Q: What does r2SCAN+rVV10 give for Ga1 S2 in P1̄?
A: The formation energy is -0.56 eV/atom.

Task: estimate the r2SCAN result for Al1 Ca1 Li2 Lu1 Mg1 N4 in Pc.
Answer: magnetic moment 0.00 μB/atom